First-principles data

KAlSe2 (space group C2) by GGA-PBEsol -> ΔHf -1.1 eV/atom
SrHfP2O8 (space group P-3m1) by TM -> ΔHf -2.9 eV/atom
LaNiRuSn2 (space group I-4m2) by TM -> ΔHf -0.5 eV/atom
La6Al2CO (space group Fm-3m) by GGA-PBEsol -> ΔHf -0.8 eV/atom
Ta2As (space group P-62m) by r²SCAN -> ΔHf -0.3 eV/atom
TiCr2CN2 (space group P3m1) by r²SCAN+rVV10 -> ΔHf -0.6 eV/atom
ScRuNiIn (space group F-43m) by HSE -> ΔHf -0.5 eV/atom
KRb3SeTe (space group R3m) by RPA@r²SCAN -> ΔHf -1.2 eV/atom